DFT results

1. clean (001) surface of GaAs in the c(4×4)α reconstruction, neutral Sb atom on As's site, 1.28 nm² cell: rev-vdW-DF2//r2SCAN+rVV10 (remark: r2SCAN+rVV10 missed its lab check) segregation energy from the eighth atomic layer to the sixth atomic layer (negative if favourable) 0.00 eV